Task: estimate the DFT-HSE06 result for monoclinic Cu2 O4 Y1 (C2/c).
Answer: net magnetic moment 0.00 μB/atom